Zr3SiO8 (I-42m) | r2SCAN | formation enthalpy: -3.54 eV/atom
Nowotny–Juza LiCdP, (331) facet | r2SCAN | surface formation energy: 0.66 J/m²
Nb8Mn intermetallic (No. 139), (210) facet | r2SCAN | surface formation energy: 2.44 J/m²
(NH4)4(CO3)(HCO3)2·H2O (Fmm2) | r2SCAN+rVV10 | B_0: 34 GPa